Computed values

## TlRh3O6 [Cmcm], (001) surface
RPBE results
remark: relaxed again to a volume 10% larger than its try's
ΔE_NH3* (RPBE): -0.32 eV

## SnGa4Ni4(001) slab [P4/nmm], slab: large
RPBE results
ΔE_NH3* (RPBE): -0.27 eV

## ZrSiAs(001) slab [P4/nmm], slab: large
RPBE results
ΔE_NH3* (RPBE): -0.26 eV